Task: estimate the MS2 result for tetragonal Ba2HfGeO6 (P4/mmm, no. 123) (+2% [100] uniaxial strain).
Answer: calculated direct gap E_g,dir 2.021 eV